DFT results

Ti3GaC in Pmmn was studied in DFT (r2SCAN), where its mean atomic volume equals 14 Å³/atom.